Simulation summary

W2SiGe3 (space group No. 5) (cell parameters taken from Ti2SiGe3) was studied in DFT-r2SCAN, where its mean distance to the nearest neighbour equals 2.592 Å and its mean distance from the W site to its 10 nearest neighbours equals 2.758 Å. SnNi3La2 (space group No. 187) was studied in DFT-HSE06, where its density of states within about 0.2 eV of the Fermi level equals 0.494 states/eV per atom. Ba3SSe2 (space group No. 71) was studied in PET-OMat-S (machine-learned potential), where its energy of formation equals -2.06 eV/atom. Within GW (G0W0@PBE), Sc3SiC (space group No. 221) is found to have a density of states within about 0.2 eV of the Fermi level of 0.441 states/eV per atom. Within optB86b-vdW, Pd (space group No. 225) (biaxial ε_∥ = -1.5%, (111) plane) is found to have a resistivity times mean free path, ρλ (in the basal plane) of 3.820 10⁻¹⁶ Ω m², a resistivity times mean free path, ρλ (along c) of 4.941 10⁻¹⁶ Ω m², an energy relative to the unstrained cell of 6.021 meV/atom and a mean in-plane stress, positive in tension of -4.713 GPa. Within DFT-r2SCAN, PtRu (space group No. 129) is found to have a density of states within about 0.2 eV of the Fermi level of 0.827 states/eV per atom, a mean Fermi velocity of 5.607 10⁵ m/s, a shear modulus (Hill average) of 143.1 GPa, a Young's modulus (Hill average) of 370.1 GPa, an elastic constant C11 of 588.3 GPa and an elastic constant C12 of 117.6 GPa. Na3MnH6 (space group R-3) (-3.6% biaxial strain in the (11-20) plane) was studied in DFT-HSE06, where its lowest optical phonon at the zone centre (negative if imaginary) equals 81.41 cm⁻¹. WS2 (space group No. 194) (cell parameters taken from WSe2) was studied in GW (G0W0@r²SCAN), where its calculated band gap equals 1.09 eV. Experimentally, unstrained WS2 (2H, P63/mmc) has a band gap of 1.4 eV (bulk, indirect). V2Mg3O8 (space group No. 64) (biaxial ε_∥ = +1.5%, (100) plane) was studied in DFT (LDA), where its energy relative to the unstrained cell equals 3.708 meV/atom and its mean in-plane stress, positive in tension equals 3.565 GPa. BaTiWO6 (space group P312) was studied in CHGNet 0.3.0+D3(BJ) (machine-learned potential), where its shear modulus (Hill average) equals 23.70 GPa, its Young's modulus (Hill average) equals 64.33 GPa, its elastic constant C11 equals 155.1 GPa, its elastic constant C12 equals 90.56 GPa, its elastic constant C13 equals 52.42 GPa and its elastic constant C33 equals 67.33 GPa. Within MACE-MPA-0 (machine-learned potential), Ta3TiC2P2 (space group No. 156) is found to have an energy of formation of -0.85 eV/atom. Mg2Hg2Se3Te (space group No. 115) was studied in PET-MAD-S 1.6 (machine-learned potential), where its lowest optical phonon at the zone centre (negative if imaginary) equals 19.07 cm⁻¹.